Computed values

Task: estimate the HSE06 on r²SCAN+rVV10 geometries result for a 180° domain wall of (100) orientation in ZrO2 in its polar orthorhombic Pca2_1 structure (with the tetragonal pattern reversed and the polar layers in register, strained across the polar axis by +1.5% along a and 0% along b) (remark: not checked against measurements).
Answer: wall energy 330.6 mJ/m² and barrier for the whole wall to move one step (with oxygen crossing the cation plane) 24.1 mJ/m²

Task: estimate the DFT (PBEsol) result for a 180° domain wall of (100) orientation in HfO2 in its polar orthorhombic Pca2_1 structure (with the tetragonal pattern kept and the polar layers in register) (remark: not checked against measurements).
Answer: wall energy 239.3 mJ/m², barrier for the whole wall to move one step (with oxygen staying in its cation tetrahedron) 117.4 mJ/m² and change in polarization across the wall (with oxygen staying in its cation tetrahedron) 108.7 μC/cm²